At the r2SCAN level, AgCuZrSe3 (space group Cmcm, No. 63) shows an E_f of -0.8 eV/atom.

At the r2SCAN level, Lu2Cu2O2SeS (space group P4mm, No. 99) shows an E_f of -2.2 eV/atom.

At the r2SCAN level, ZrRuZn11 (space group C2/m, No. 12) shows an E_f of -0.2 eV/atom.

At the r²SCAN+rVV10 level, Cs3Tl3SrI8 (space group R-3m) shows an E_f of -1.4 eV/atom.

According to r2SCAN, Ca3Pu2ZrN6 (space group C2/m, No. 12) has an E_f of -1.6 eV/atom.

At the r2SCAN level, Sc3Cu2Zn4 (space group C2/m, No. 12) shows an E_f of -0.3 eV/atom.

At the r2SCAN level, Na3Mg2RuO6 (space group C2/m, No. 12) shows an E_f of -2.1 eV/atom.

According to r2SCAN, BaSrAgAu (space group Amm2) has an E_f of -0.5 eV/atom.